- V_O defect in amorphous InGaZnO4 with a low density of 4.75 g/cm³, realization no. 8 of the 168-atom cell: HISS + transition-state theory with r2SCAN prefactors (remark: a learned potential made the glass; not checked against measurements; the highest saddle's energy is only estimated; corrected for the glass's own relaxation; a lower path may be missing) log10 of the effective defect diffusivity in cm²/s at 100 °C, Fermi level at the conduction band minimum, including trapping at charge 0 -38.1, log10 of the effective defect diffusivity in cm²/s at 200 °C, Fermi level at the conduction band minimum, including trapping at charge 0 -30.5, log10 of the effective defect diffusivity in cm²/s at 300 °C, Fermi level at the conduction band minimum, including trapping at charge 0 -25.5, log10 of the effective defect diffusivity in cm²/s at 400 °C, Fermi level at the conduction band minimum, including trapping at charge 0 -22.0